Ba₂O₂S₂Si [P2₁/m], Cl at the S position (Cl_S) (5-fold site), 1 of 8 replaced / PBEsol+SOC / cell spin magnetic moment 0.999 μB / highest spin magnetic moment among all atomic sites 0.193 μB / highest atom-resolved orbital moment m_L in absolute value 0.001 μB
AlMn₆Sn₅Zr [P6̄m2], neutral Al-on-Sn antisite defect (Al_Sn) (site 3 of 4), supercell of 39 atoms / LDA (remark: doubtful) / cell spin magnetic moment 34.84 μB
Ge2Si [P31m], Mn substituting for Si, 1 in 12 / PBEsol (remark: doubtful) / cell spin magnetic moment 3 μB
PtS₃SeZr [P3m1], Cl at the S position (Cl_S) (site 3 of 3), 1 of 12 replaced / HSE06+D3(BJ) (remark: doubtful) / cell spin magnetic moment 0.500 μB / highest spin magnetic moment among all atomic sites 0.082 μB
Al₅Mo₂Ru [P4/mmm], Fe at the Ru position (Fe_Ru), 1 of 4 replaced / r2SCAN (remark: doubtful) / cell spin magnetic moment 1.982 μB
chalcopyrite copper aluminum ditelluride, Ni at the Cu position (Ni_Cu), 1 of 8 replaced / PBEsol (remark: doubtful: the moment doesn't fit the electron count, so bands are partly filled on this k-mesh) / cell spin magnetic moment 0.822 μB / highest spin magnetic moment among all atomic sites 0.482 μB
FeBi2O6 [P42/mnm], Sb substituting for Bi, 1 in 8 / HISS / cell spin magnetic moment 10.67 μB / highest spin magnetic moment among all atomic sites 3.936 μB
GaNaTe₂ [I4̄2d], Si at the Ga position (Si_Ga), 1 of 8 replaced / r2SCAN / cell spin magnetic moment 0.999 μB / highest spin magnetic moment among all atomic sites 0.166 μB
HP-clinoenstatite magnesium metasilicate, Ag at the Si position (Ag_Si), 1 of 8 replaced / PBEsol / cell spin magnetic moment 1 μB / highest spin magnetic moment among all atomic sites 0.481 μB
Mg₃Nb₆O₁₁ [P3̄m1], Gd at the Nb position (Gd_Nb), 1 of 12 replaced / r2SCAN (remark: doubtful) / cell spin magnetic moment 5.15 μB / highest spin magnetic moment among all atomic sites 6.671 μB
FeTi₂V₃ [R3̄m], Mn at the Ti position (Mn_Ti), 1 of 8 replaced / r2SCAN+rVV10 (remark: doubtful) / cell spin magnetic moment 0.956 μB
ClHIK [Pm], neutral H-site vacancy (V_H), supercell of 32 atoms / LDA / cell spin magnetic moment 1 μB / highest spin magnetic moment among all atomic sites 0.515 μB